Relaxed structures from a DFT study of a Si dangling bond (backed by three Si, a centre of the Pb family) near the interface of SiO2 on Si0.75Ge0.25(110) strained to Si

They can include metastable forms and reference structures, such as a clean host or a free molecule. Learned potentials proposed many of the starting structures, and made any amorphous part.

A reaction's end (Ge24H7O73Si128, charge -1), relaxed in r2SCAN:
232
Lattice="10.8886 0 0 0 11.5491 0 -0.1192 0.8476 31.2664" pbc="T T T"
Si 1.503 4.1 0.537
Si 1.491 0.327 0.617
Si 7.933 2.159 0.636
Si 7.968 6.08 0.627
Si 1.462 7.903 0.644
Si 2.858 6.038 0.686
Si 2.724 9.886 0.702
Si 2.896 2.208 0.769
Si 6.684 4.135 0.833
Si 6.713 8.037 0.841
Si 8.073 9.94 0.803
Si 6.626 0.217 0.851
Si 0.016 4.125 2.449
Si 0.002 0.308 2.503
Si 9.492 2.206 2.457
Si 9.493 6.03 2.461
Ge 0.014 7.956 2.564
Si 9.536 9.93 2.619
Si 4.024 6.053 2.716
Si 3.984 9.91 2.692
Si 5.343 0.254 2.78
Si 4.04 2.188 2.784
Ge 5.401 4.128 2.806
Ge 5.393 8 2.791
Si 1.234 0.278 4.541
Si 8.156 2.2 4.466
Si 1.279 4.166 4.486
Si 8.197 6.051 4.492
Si 6.778 0.297 4.616
Ge 2.61 2.207 4.645
Si 2.662 6.054 4.606
Si 1.292 7.951 4.609
Ge 2.64 9.908 4.635
Ge 8.18 9.911 4.601
Si 6.851 4.136 4.657
Si 6.819 7.953 4.671
Si 10.847 0.254 6.508
Ge 9.459 2.178 6.482
Ge 10.863 4.159 6.492
Si 4.073 6.052 6.508
Si 9.489 6.097 6.467
Si 5.452 0.267 6.561
Ge 4.07 2.218 6.594
Si 5.465 4.154 6.555
Si 5.429 7.98 6.572
Si 10.857 7.989 6.551
Si 4.075 9.908 6.564
Si 9.505 9.9 6.58
Ge 8.118 6.073 8.429
Ge 1.337 0.279 8.471
Si 6.781 0.277 8.494
Si 2.695 2.232 8.536
Si 8.117 2.201 8.471
Si 1.327 4.118 8.48
Si 6.766 4.114 8.495
Ge 2.71 6.062 8.478
Si 1.329 8.008 8.481
Si 6.741 8.016 8.528
Si 2.732 9.886 8.504
Si 8.139 9.91 8.499
Si -0.038 0.286 10.44
Si 9.48 2.2 10.397
Si -0.019 4.099 10.409
Si 4.065 6.099 10.437
Ge 9.536 6.077 10.408
Si 0.01 8.035 10.437
Si 9.505 9.915 10.416
Si 4.003 2.216 10.474
Ge 5.41 4.139 10.463
Si 5.421 8 10.483
Si 4.027 9.877 10.475
Ge 5.399 11.829 10.453
Si 8.128 2.209 12.33
Si 2.674 2.201 12.408
Si 1.309 4.114 12.353
Si 6.779 4.114 12.415
Ge 2.664 6.082 12.361
Ge 8.131 6.074 12.399
Si 1.297 8.038 12.418
Si 6.736 8.012 12.441
Si 2.698 9.916 12.425
Ge 8.157 9.915 12.391
Si 1.332 11.821 12.366
Si 6.77 11.85 12.41
Si 4.058 2.195 14.319
Ge 9.503 2.22 14.271
Si 5.418 4.105 14.33
Si -0.007 4.16 14.295
Ge 4.094 6.096 14.336
Si 9.531 6.086 14.323
Si 5.408 11.838 14.332
Si -0.031 8.005 14.374
Si 5.426 8.061 14.408
Si 4.016 9.94 14.402
Si 9.472 9.883 14.382
Ge 0.013 11.789 14.36
Si 1.459 4.112 16.133
Ge 8.101 6.089 16.231
Si 2.769 2.172 16.268
Ge 8.157 2.203 16.28
Si 6.747 4.133 16.253
Si 2.711 6.061 16.263
Si 8.116 9.932 16.302
Si 6.745 11.82 16.262
Ge 1.299 8.003 16.396
Si 6.702 8.054 16.4
Si 2.679 9.975 16.381
Si 1.295 11.889 16.377
Si 0.169 4.169 18.03
Si 9.569 5.979 18.085
Si 4.132 2.223 18.21
Si 9.65 2.3 18.15
Si 5.451 4.152 18.217
Si 4.011 6.011 18.207
Si 9.515 10.107 18.188
Si 5.438 11.82 18.228
Si 10.677 8.04 18.308
Si 5.263 7.975 18.366
Si 3.963 10.01 18.398
Si 0.187 11.97 18.501
H 1.304 1.381 18.923
H 3.285 2.253 19.435
O 8.619 2.777 19.368
O 1.08 4.228 19.427
O 8.639 5.532 19.385
O 8.507 10.14 19.517
O 6.395 4.168 19.58
O 3.058 5.986 19.559
O 6.411 11.766 19.563
O 6.094 7.691 19.79
O 3.064 10.315 19.765
Si 7.975 4.153 19.92
O 0.491 11.019 19.889
Si 1.89 5.242 20.389
Si 7.437 10.883 20.444
Si 0.349 7.846 20.593
Si 1.744 10.45 20.715
O 0.897 6.361 20.995
O 1.365 8.956 21.237
H 9.923 8.013 21.253
Si 6.133 8.211 21.311
O 6.675 9.733 21.305
O 8.255 4.128 21.493
O 8.106 11.9 21.514
O 2.523 4.424 21.624
O 4.659 8.238 22.004
O 1.946 11.364 22.038
O 7.015 7.229 22.281
O 3.126 2.037 22.594
O 4.969 3.944 22.564
Si 3.376 3.633 22.709
Si 8.732 4.594 22.938
Si 7.725 0.82 23.007
O 6.634 2 23.029
O 9.201 6.151 23.025
Si 2.098 0.939 23.183
O 9.973 3.702 23.442
Si 8.121 7.274 23.479
O 0.728 1.678 23.647
Si 6.103 3.404 23.602
Si 4.484 8.34 23.608
O 8.458 8.865 23.669
O 9.059 1.247 23.791
O 7.382 4.371 23.832
O 7.042 11.152 23.79
O 3.268 9.306 24.001
H 0.453 9.528 24.148
Si 10.227 2.282 24.176
O 2.945 4.026 24.236
O 4.135 6.867 24.209
O 5.862 8.902 24.265
Si 7.263 9.703 24.42
O 2.675 11.769 24.522
O 5.351 3.266 25.043
O 7.816 6.85 25.038
O 0.835 9.865 24.961
Si 2.411 10.242 25.004
Si 3.896 3.79 25.535
Si 3.605 6.692 25.733
O 10.14 2.539 25.785
O 2.005 6.952 25.823
O 7.62 9.926 25.983
O 10.276 7.138 26.114
O 9.047 4.874 26.328
O 3.993 5.223 26.291
Si 8.799 6.473 26.272
O 3.259 2.68 26.506
O 2.877 10.03 26.544
H 6.646 12.243 26.485
O 4.36 7.827 26.592
Si 9.466 3.441 26.947
Si 0.801 7.054 26.893
Si 6.775 10.88 27
O 5.331 10.23 27.213
Si 4.074 9.252 27.301
O 8.139 2.788 27.625
O 8.126 7.039 27.627
O 1.376 1.316 27.788
Si 2.651 2.29 27.936
O 0.889 5.779 27.869
O 1.01 8.315 27.872
O 10.479 3.604 28.204
O 7.484 10.899 28.454
O 9.871 12.039 28.55
O 2.18 3.642 28.702
O 9.684 9.436 28.714
O 3.742 1.496 28.838
Si 0.801 4.485 28.804
O 7.396 4.949 28.926
O 3.844 8.867 28.86
Si 7.464 3.35 28.988
Si 7.429 6.549 28.99
Si 0.363 9.187 29.046
Si 0.546 12.131 28.959
O 5.937 2.845 29.073
O 5.919 7.135 29.088
O 1.117 10.622 29.125
Si 8.94 10.824 29.097
Si 4.802 2.072 29.913
Si 4.767 7.979 29.858
O 8.313 2.905 30.309
O 8.32 6.987 30.286
O 0.667 1.341 30.388
O 0.559 4.883 30.356
O 0.489 8.515 30.51
O 3.792 6.969 30.67
O 8.871 10.917 30.705
O 5.516 0.911 30.782
H 3.552 10.757 30.831
O 3.997 3.06 30.91
O 5.516 9.003 30.859
H 5.593 5.024 30.98

A reaction's end (Ge24H7O73Si128, charge -1), relaxed in r2SCAN:
232
Lattice="10.8886 0 0 0 11.5491 0 -0.1192 0.8476 31.2664" pbc="T T T"
Si 1.503 4.105 0.54
Si 1.493 0.331 0.619
Si 7.931 2.167 0.64
Si 7.967 6.088 0.623
Si 1.463 7.908 0.642
Si 2.859 6.044 0.681
Si 2.726 9.89 0.704
Si 2.895 2.213 0.774
Si 6.683 4.143 0.835
Si 6.71 8.044 0.835
Si 8.073 9.944 0.8
Si 6.628 0.222 0.852
Si 0.003 0.309 2.504
Si 9.493 2.208 2.458
Si 0.017 4.128 2.452
Si 9.492 6.032 2.459
Ge 0.015 7.958 2.563
Si 9.536 9.931 2.617
Si 4.026 6.055 2.714
Si 3.987 9.912 2.694
Si 5.346 0.255 2.783
Si 4.043 2.19 2.788
Ge 5.403 4.131 2.81
Ge 5.396 8.002 2.79
Si 1.237 0.277 4.542
Si 8.16 2.2 4.469
Si 1.282 4.165 4.489
Si 8.2 6.05 4.493
Si 6.782 0.295 4.619
Ge 2.613 2.206 4.647
Si 2.666 6.053 4.605
Si 1.295 7.95 4.608
Ge 2.643 9.907 4.637
Ge 8.184 9.91 4.602
Si 6.855 4.136 4.66
Si 6.822 7.952 4.67
Si 10.851 0.251 6.512
Ge 9.464 2.175 6.484
Ge -0.021 4.156 6.497
Si 4.077 6.048 6.509
Si 9.494 6.093 6.468
Si 5.456 0.263 6.564
Ge 4.073 2.213 6.595
Si 5.469 4.15 6.56
Si 5.433 7.976 6.572
Si 10.861 7.985 6.551
Si 4.079 9.903 6.566
Si 9.51 9.896 6.582
Ge 8.124 6.066 8.43
Ge 1.343 0.272 8.477
Si 6.787 0.27 8.498
Si 2.702 2.225 8.539
Si 8.123 2.195 8.472
Si 1.333 4.111 8.486
Si 6.771 4.107 8.5
Ge 2.717 6.055 8.482
Si 1.335 8 8.482
Si 6.747 8.009 8.527
Si 2.737 9.879 8.508
Si 8.144 9.903 8.501
Si 9.486 2.192 10.399
Si -0.012 4.09 10.418
Si 4.075 6.089 10.441
Ge 9.541 6.065 10.41
Si 0.016 8.023 10.44
Si 9.511 9.905 10.42
Si -0.035 11.825 10.446
Si 4.008 2.208 10.477
Ge 5.417 4.129 10.471
Si 5.431 7.991 10.484
Si 4.035 9.868 10.478
Ge 5.405 11.822 10.458
Si 8.133 2.196 12.331
Si 2.686 2.192 12.415
Si 1.32 4.101 12.361
Si 6.778 4.097 12.431
Ge 2.677 6.066 12.366
Ge 8.136 6.053 12.401
Si 1.31 8.024 12.416
Si 6.746 7.996 12.443
Si 2.708 9.907 12.429
Ge 8.162 9.906 12.396
Si 1.345 11.813 12.367
Si 6.772 11.84 12.42
Si 4.036 2.176 14.347
Ge 9.523 2.218 14.261
Si 0.02 4.148 14.315
Ge 4.099 6.063 14.349
Si 9.537 6.06 14.324
Si 5.417 11.842 14.346
Si 5.424 4.064 14.354
Si -0.03 7.984 14.363
Si 5.418 8.037 14.397
Si 4.032 9.931 14.403
Si 9.492 9.875 14.383
Ge 0.03 11.79 14.365
Si 1.484 4.071 16.166
Ge 8.064 6.047 16.199
Ge 8.19 2.192 16.27
Si 6.721 4.085 16.307
Si 2.721 6.032 16.282
Si 8.062 9.923 16.252
Si 6.727 11.835 16.3
Si 1.386 11.886 16.343
Si 2.86 2.177 16.382
Ge 1.31 7.978 16.369
Si 6.693 8.022 16.383
Si 2.708 9.934 16.393
Si 0.189 4.201 18.064
Si 9.508 5.939 18.052
Si 9.668 2.327 18.172
Si 4.059 5.96 18.203
Si 9.401 9.98 18.152
Si -0.029 11.811 18.246
Si 5.376 11.914 18.243
Si 5.378 4.001 18.256
Si 10.655 7.981 18.252
Si 5.279 7.948 18.35
Si 4.015 10.001 18.39
Si 3.903 2.19 18.512
O 8.597 2.745 19.359
O 8.588 5.498 19.358
O 1.021 4.387 19.492
O 8.506 10.129 19.539
O 6.408 11.776 19.545
O 6.361 4.095 19.605
O 3.118 6.001 19.565
O 0.834 11.535 19.624
O 6.115 7.686 19.779
O 3.114 10.223 19.78
Si 7.939 4.119 19.92
Si 1.922 5.358 20.424
Si 7.405 10.889 20.438
Si 0.277 7.929 20.531
Si 1.766 10.636 20.587
H 0.242 2.496 20.955
O 1.033 6.571 21.025
H 10.589 2.012 21.103
O 1.049 9.26 21.061
H 9.835 7.942 21.175
Si 6.126 8.206 21.299
O 6.646 9.738 21.297
O 8.28 4.113 21.484
O 8.097 11.898 21.505
O 2.496 4.524 21.676
O 4.65 8.212 21.99
O 1.939 11.46 21.969
O 7.012 7.235 22.275
O 3.107 2.107 22.598
O 4.964 3.989 22.571
Si 3.367 3.698 22.723
Si 8.739 4.598 22.93
Si 7.716 0.837 22.994
O 6.622 2.017 23.011
O 9.201 6.159 23.007
Si 2.101 0.984 23.164
O 9.981 3.723 23.462
Si 8.121 7.281 23.469
Si 6.098 3.422 23.592
Si 4.475 8.332 23.592
O 0.734 1.68 23.697
O 8.447 8.876 23.656
O 9.057 1.271 23.764
O 7.384 4.382 23.817
O 7.039 11.169 23.785
O 3.24 9.285 23.965
H 0.42 9.616 24.131
Si 10.224 2.295 24.185
O 4.144 6.864 24.212
O 5.846 8.921 24.244
O 2.952 4.07 24.261
Si 7.251 9.715 24.405
O 2.711 11.765 24.46
O 0.833 9.907 24.946
O 5.357 3.277 25.04
O 7.825 6.857 25.03
Si 2.416 10.252 24.968
Si 3.91 3.807 25.547
Si 3.618 6.697 25.739
O 10.118 2.536 25.794
O 2.017 6.949 25.832
O 7.606 9.929 25.971
O 10.283 7.141 26.112
O 9.043 4.881 26.331
O 4.021 5.236 26.312
Si 8.803 6.481 26.269
O 3.27 2.692 26.511
O 2.887 10.043 26.508
H 6.654 12.254 26.475
O 4.371 7.845 26.582
Si 0.807 7.059 26.894
Si 9.458 3.448 26.953
Si 6.776 10.891 26.992
O 5.328 10.252 27.218
Si 4.074 9.27 27.288
O 8.131 2.797 27.632
O 8.126 7.049 27.622
O 1.378 1.329 27.786
Si 2.655 2.302 27.938
O 0.884 5.791 27.88
O 1.016 8.327 27.864
O 10.476 3.612 28.206
O 7.491 10.908 28.443
O 9.876 12.049 28.55
O 2.179 3.653 28.702
O 9.691 9.446 28.709
O 3.74 1.505 28.843
Si 0.797 4.492 28.809
O 3.839 8.878 28.847
O 7.391 4.961 28.926
Si 7.458 3.362 28.993
Si 7.426 6.561 28.985
Si 0.369 9.197 29.04
Si 0.55 12.141 28.957
O 5.931 2.857 29.08
O 5.916 7.149 29.079
O 1.123 10.632 29.118
Si 8.944 10.832 29.092
Si 4.762 7.992 29.848
Si 4.8 2.08 29.918
O 8.311 2.918 30.312
O 8.317 6.998 30.282
O 0.672 1.347 30.388
O 0.556 4.884 30.362
O 0.495 8.524 30.504
O 3.788 6.981 30.66
O 8.869 10.922 30.7
O 5.515 0.918 30.785
H 3.554 10.758 30.832
O 3.996 3.068 30.915
O 5.512 9.011 30.853
H 5.59 5.033 30.984

A reaction's end (Ge24H7O73Si128, charge -1), relaxed in r2SCAN:
232
Lattice="10.8886 0 0 0 11.5491 0 -0.1192 0.8476 31.2664" pbc="T T T"
Si 1.502 4.095 0.545
Si 1.494 0.326 0.609
Si 7.936 2.163 0.628
Si 7.973 6.08 0.634
Si 1.465 7.904 0.647
Si 2.858 6.035 0.682
Si 2.73 9.886 0.692
Si 6.633 0.219 0.846
Si 2.9 2.207 0.77
Si 6.687 4.137 0.832
Si 6.717 8.037 0.842
Si 8.077 9.94 0.803
Si 9.497 2.203 2.448
Si 0.007 0.304 2.488
Si 0.021 4.121 2.454
Si 9.501 6.027 2.46
Ge 0.021 7.954 2.566
Si 9.543 9.927 2.615
Si 4.027 6.049 2.711
Si 3.992 9.907 2.679
Si 5.351 0.25 2.776
Si 4.047 2.183 2.782
Ge 5.404 4.125 2.804
Ge 5.397 7.995 2.789
Si 1.242 0.271 4.518
Si 8.164 2.194 4.459
Si 1.287 4.158 4.487
Si 8.207 6.044 4.488
Si 6.79 0.29 4.611
Ge 2.618 2.199 4.641
Si 2.668 6.047 4.602
Si 1.302 7.946 4.605
Ge 2.65 9.903 4.62
Ge 8.188 9.902 4.597
Si 6.861 4.131 4.65
Si 6.828 7.945 4.664
Si 10.855 0.244 6.479
Ge 9.468 2.168 6.475
Ge -0.016 4.147 6.491
Si 5.476 4.147 6.547
Si 4.084 6.043 6.501
Si 9.502 6.087 6.46
Si -0.02 7.98 6.546
Si 4.09 9.9 6.544
Si 5.467 0.257 6.555
Ge 4.086 2.207 6.584
Si 5.439 7.97 6.562
Si 9.514 9.89 6.575
Ge 1.354 0.265 8.421
Ge 8.132 6.061 8.418
Si 6.791 0.264 8.493
Si 2.714 2.215 8.523
Si 8.125 2.19 8.466
Si 1.347 4.1 8.471
Si 6.778 4.104 8.485
Ge 2.722 6.048 8.47
Si 1.352 8.002 8.468
Si 6.751 8.003 8.518
Si 2.754 9.878 8.482
Si 8.147 9.895 8.495
Si 9.502 2.186 10.381
Si 0.004 4.082 10.402
Si 4.081 6.08 10.429
Ge 9.579 6.068 10.377
Si 0.037 8.03 10.423
Si 9.522 9.903 10.402
Si -0.021 11.821 10.374
Si 4.011 2.201 10.469
Ge 5.423 4.122 10.453
Si 5.433 7.981 10.472
Si 4.032 9.852 10.461
Ge 5.406 11.81 10.453
Si 8.148 2.195 12.319
Si 1.326 11.805 12.307
Si 2.688 2.173 12.409
Si 1.333 4.094 12.351
Si 6.827 4.12 12.385
Ge 2.686 6.063 12.359
Ge 8.176 6.067 12.355
Si 1.325 8.025 12.397
Si 6.756 7.978 12.422
Si 2.705 9.914 12.405
Ge 8.163 9.891 12.375
Si 6.793 11.838 12.408
Si 4.12 2.24 14.282
Ge 9.513 2.22 14.274
Si 0.008 4.147 14.295
Si 5.485 4.13 14.295
Ge 4.122 6.098 14.332
Si 9.537 6.067 14.307
Si -0.022 7.984 14.349
Ge -0.013 11.77 14.281
Si 5.43 11.858 14.323
Si 5.42 8.088 14.365
Si 9.474 9.856 14.373
Si 3.988 10.002 14.399
Si 2.078 11.748 15.366
Si 2.849 2.208 16.225
Si 1.435 4.067 16.169
Ge 8.083 6.078 16.205
Ge 8.196 2.202 16.304
Si 6.747 4.113 16.269
Si 2.705 6.012 16.251
Si 8.079 9.912 16.271
Si 6.755 11.832 16.262
Ge 1.292 7.949 16.377
Si 6.676 8.035 16.383
Si 2.756 9.82 16.433
H 0.726 12.006 17.324
Si 0.165 4.177 18.096
Si 9.517 5.955 18.071
Si 4.109 2.19 18.213
Si 5.409 4.138 18.224
Si 4.002 6.009 18.188
Si 9.37 9.945 18.214
Si 5.436 11.797 18.214
Si 9.592 2.348 18.268
Si 10.675 7.978 18.277
Si 5.273 7.959 18.376
Si 3.975 9.98 18.434
Si 10.716 11.832 18.494
H 3.169 2.17 19.376
O 8.528 2.816 19.436
O 8.578 5.559 19.38
O 1.039 4.317 19.51
O 6.419 11.738 19.547
O 6.32 4.209 19.612
O 3.078 6.002 19.56
O 8.433 10.003 19.585
O 6.075 7.661 19.819
O 3.095 10.333 19.806
O 0.739 11.572 19.837
Si 7.894 4.21 19.958
Si 1.909 5.326 20.434
Si 7.378 10.835 20.473
Si 0.293 7.908 20.56
Si 1.757 10.634 20.676
O 0.998 6.516 21.044
O 1.117 9.207 21.087
H 9.855 7.956 21.208
Si 6.073 8.187 21.338
O 6.574 9.728 21.344
O 8.183 4.213 21.526
O 8.08 11.86 21.514
O 2.532 4.497 21.667
O 4.593 8.206 22.02
O 2.004 11.425 22.058
O 6.966 7.226 22.32
O 3.14 2.098 22.63
O 4.982 3.994 22.597
Si 3.386 3.694 22.745
Si 7.719 0.833 22.999
O 6.643 2.03 23.009
Si 8.717 4.625 22.968
O 9.183 6.183 23.057
Si 2.12 0.987 23.215
O 9.97 3.722 23.416
Si 8.085 7.295 23.503
Si 6.109 3.419 23.623
Si 4.427 8.348 23.623
O 9.07 1.265 23.749
O 0.744 1.72 23.661
O 8.403 8.889 23.674
O 7.021 11.192 23.811
O 7.393 4.373 23.892
O 3.186 9.287 24.012
Si 10.225 2.304 24.162
O 4.12 6.872 24.236
O 2.954 4.078 24.271
O 5.799 8.953 24.258
Si 7.212 9.732 24.424
O 2.7 11.801 24.545
H 0.372 9.237 24.756
O 0.78 10.097 24.876
Si 2.381 10.279 25.01
O 5.349 3.26 25.058
O 7.804 6.876 25.067
Si 3.905 3.805 25.563
O 10.116 2.558 25.768
Si 3.613 6.698 25.767
O 2.008 6.954 25.862
O 7.572 9.933 25.989
O 10.288 7.173 26.113
O 9.073 4.903 26.336
O 4.016 5.234 26.328
Si 8.806 6.498 26.286
O 3.256 2.691 26.517
O 2.856 10.017 26.542
H 6.638 12.264 26.5
O 4.372 7.844 26.605
Si 9.457 3.453 26.944
Si 0.798 7.043 26.928
Si 6.752 10.9 27.015
O 5.299 10.271 27.235
Si 4.062 9.267 27.313
O 8.121 2.809 27.607
O 8.146 7.06 27.645
O 1.373 1.314 27.78
Si 2.646 2.289 27.944
O 0.856 5.766 27.891
O 1.004 8.313 27.89
O 10.471 3.585 28.204
O 7.476 10.905 28.46
O 9.865 12.044 28.543
O 2.168 3.639 28.709
O 9.679 9.443 28.707
O 3.737 1.495 28.842
Si 0.782 4.466 28.823
O 7.388 4.961 28.911
O 3.834 8.869 28.868
Si 7.451 3.362 28.979
Si 7.431 6.56 28.997
Si 0.54 12.136 28.954
O 5.925 2.853 29.061
O 5.921 7.15 29.083
Si 0.353 9.193 29.059
O 1.11 10.626 29.123
Si 8.935 10.83 29.097
Si 4.801 2.076 29.912
Si 4.765 7.982 29.862
O 8.305 2.914 30.294
O 8.325 6.986 30.292
O 0.669 1.349 30.378
O 0.541 4.865 30.371
O 0.474 8.522 30.52
O 3.794 6.964 30.665
O 8.876 10.92 30.703
O 5.523 0.917 30.774
H 3.549 10.753 30.813
O 3.998 3.066 30.907
O 5.515 9.004 30.861
H 5.602 5.031 30.974

A reaction's end (Ge24H7O73Si128, charge -1), relaxed in r2SCAN:
232
Lattice="10.8886 0 0 0 11.5491 0 -0.1192 0.8476 31.2664" pbc="T T T"
Si 1.508 4.105 0.539
Si 1.493 0.331 0.616
Si 7.934 2.169 0.634
Si 7.97 6.088 0.623
Si 1.465 7.908 0.648
Si 2.864 6.046 0.676
Si 2.728 9.89 0.703
Si 6.632 0.224 0.849
Si 2.898 2.212 0.771
Si 6.685 4.144 0.833
Si 6.712 8.045 0.836
Si 8.076 9.944 0.799
Si 0.005 0.31 2.502
Si 9.496 2.21 2.454
Si 0.02 4.128 2.451
Si 9.495 6.032 2.459
Ge 0.017 7.958 2.567
Si 9.539 9.932 2.616
Si 4.028 6.055 2.71
Si 3.989 9.912 2.692
Si 5.349 0.256 2.78
Si 4.045 2.19 2.784
Ge 5.405 4.131 2.808
Ge 5.398 8.002 2.789
Si 1.239 0.277 4.541
Si 8.162 2.2 4.465
Si 1.284 4.165 4.488
Si 8.202 6.05 4.492
Si 6.784 0.296 4.617
Ge 2.615 2.206 4.645
Si 2.668 6.053 4.603
Si 1.298 7.95 4.61
Ge 2.646 9.908 4.635
Ge 8.186 9.91 4.6
Si 6.856 4.135 4.659
Si 6.824 7.952 4.669
Si 10.853 0.251 6.51
Ge 9.466 2.175 6.481
Ge -0.019 4.156 6.496
Si 4.079 6.047 6.507
Si 9.495 6.092 6.467
Si 5.458 0.263 6.562
Ge 4.075 2.213 6.594
Si 5.471 4.15 6.558
Si -0.026 7.984 6.551
Si 5.435 7.976 6.571
Si 4.081 9.903 6.565
Si 9.511 9.895 6.58
Ge 8.126 6.065 8.428
Ge 1.344 0.272 8.475
Si 6.788 0.27 8.496
Si 2.703 2.225 8.537
Si 8.124 2.194 8.47
Si 1.334 4.111 8.484
Si 6.772 4.107 8.499
Ge 2.718 6.054 8.479
Si 1.336 8 8.481
Si 6.749 8.009 8.526
Si 2.739 9.878 8.505
Si 8.146 9.903 8.5
Si 9.487 2.191 10.397
Si -0.011 4.089 10.416
Si 4.076 6.088 10.439
Ge 9.542 6.065 10.409
Si 0.017 8.023 10.439
Si 9.512 9.904 10.419
Si -0.034 11.824 10.444
Si 4.009 2.207 10.475
Ge 5.418 4.128 10.469
Si 5.432 7.99 10.483
Si 4.037 9.867 10.476
Ge 5.407 11.821 10.456
Si 8.134 2.196 12.328
Si 2.687 2.191 12.413
Si 1.321 4.101 12.36
Si 6.779 4.096 12.43
Ge 2.678 6.065 12.365
Ge 8.136 6.053 12.399
Si 1.311 8.023 12.415
Si 6.746 7.995 12.443
Si 2.709 9.906 12.426
Ge 8.163 9.905 12.395
Si 1.346 11.812 12.365
Si 6.773 11.839 12.417
Si 4.036 2.175 14.345
Ge 9.524 2.218 14.257
Si 0.021 4.147 14.314
Ge 4.099 6.062 14.348
Si 9.537 6.059 14.322
Si 5.418 11.841 14.344
Si 5.424 4.063 14.353
Si -0.03 7.983 14.361
Si 5.418 8.036 14.397
Si 4.032 9.93 14.4
Si 9.493 9.874 14.382
Ge 0.03 11.789 14.362
Si 1.484 4.069 16.166
Ge 8.064 6.046 16.197
Ge 8.192 2.192 16.266
Si 6.721 4.084 16.305
Si 2.719 6.032 16.28
Si 8.064 9.922 16.252
Si 6.731 11.835 16.295
Si 1.384 11.886 16.341
Si 2.859 2.176 16.38
Ge 1.307 7.977 16.369
Si 6.693 8.021 16.383
Si 2.705 9.933 16.388
Si 0.188 4.199 18.065
Si 9.508 5.938 18.052
Si 9.666 2.325 18.17
Si 4.056 5.959 18.201
Si 9.401 9.979 18.155
Si -0.028 11.809 18.247
Si 5.379 11.914 18.234
Si 5.378 4.001 18.254
Si 5.276 7.948 18.348
Si 10.654 7.979 18.254
Si 4.019 10.004 18.379
Si 3.904 2.189 18.508
O 8.592 2.744 19.354
O 8.585 5.497 19.356
O 1.015 4.381 19.496
O 8.503 10.128 19.539
O 6.403 11.77 19.541
O 6.359 4.095 19.605
O 3.115 5.996 19.563
O 0.839 11.536 19.621
O 6.104 7.687 19.782
O 3.127 10.237 19.77
Si 7.937 4.117 19.918
Si 1.919 5.355 20.424
Si 7.401 10.888 20.437
Si 0.286 7.933 20.533
Si 1.778 10.641 20.582
H 0.19 2.512 20.979
O 1.031 6.568 21.026
O 1.076 9.257 21.043
H 10.586 1.968 21.085
H 9.847 7.958 21.183
Si 6.113 8.209 21.302
O 6.643 9.737 21.3
O 8.281 4.109 21.482
O 8.087 11.903 21.501
O 2.494 4.522 21.677
O 4.635 8.224 21.99
O 1.962 11.472 21.956
O 6.989 7.232 22.283
O 3.115 2.11 22.608
O 4.963 3.998 22.574
Si 3.366 3.701 22.726
Si 8.739 4.6 22.927
Si 7.713 0.845 22.991
O 6.615 2.02 23.013
O 9.191 6.165 23
Si 2.102 0.983 23.161
O 9.985 3.736 23.464
Si 8.107 7.28 23.468
Si 6.096 3.428 23.594
Si 4.46 8.339 23.593
O 0.739 1.692 23.688
O 8.431 8.872 23.656
O 9.054 1.288 23.752
O 7.385 4.384 23.817
O 7.042 11.177 23.788
O 3.207 9.266 23.976
Si 10.228 2.301 24.177
O 4.143 6.866 24.213
O 5.826 8.94 24.242
O 2.949 4.078 24.262
Si 7.241 9.72 24.402
O 2.712 11.772 24.466
H 0.415 9.205 24.617
O 0.797 10.054 24.845
O 5.356 3.289 25.043
O 7.829 6.856 25.034
Si 2.397 10.263 24.962
Si 3.905 3.813 25.548
Si 3.621 6.704 25.741
O 10.121 2.538 25.788
O 2.016 6.971 25.837
O 7.598 9.924 25.969
O 10.294 7.162 26.108
O 9.071 4.892 26.335
O 4.008 5.242 26.317
Si 8.813 6.487 26.268
O 3.269 2.695 26.512
O 2.873 10.027 26.501
H 6.675 12.261 26.476
O 4.38 7.848 26.584
Si 9.464 3.448 26.949
Si 0.811 7.048 26.91
Si 6.775 10.895 26.988
O 5.316 10.277 27.199
Si 4.075 9.277 27.28
O 8.13 2.808 27.623
O 8.142 7.053 27.624
O 1.381 1.321 27.785
Si 2.657 2.294 27.937
O 0.884 5.769 27.872
O 1.015 8.313 27.883
O 10.478 3.597 28.209
O 7.487 10.896 28.442
O 9.873 12.045 28.545
O 2.18 3.642 28.709
O 9.689 9.442 28.707
O 3.745 1.499 28.84
Si 0.798 4.476 28.813
O 3.849 8.89 28.842
O 7.388 4.967 28.92
Si 7.457 3.368 28.987
Si 7.432 6.566 28.984
Si 0.548 12.137 28.955
O 5.932 2.858 29.074
O 5.925 7.16 29.076
Si 0.365 9.194 29.05
O 1.12 10.628 29.12
Si 8.941 10.828 29.089
Si 4.767 8 29.844
Si 4.804 2.078 29.914
O 8.311 2.923 30.305
O 8.323 6.998 30.283
O 0.669 1.344 30.385
O 0.556 4.883 30.361
O 0.486 8.526 30.516
O 3.788 6.988 30.651
O 8.869 10.92 30.697
O 5.522 0.918 30.78
H 3.554 10.756 30.83
O 3.999 3.064 30.912
O 5.514 9.015 30.854
H 5.593 5.036 30.982
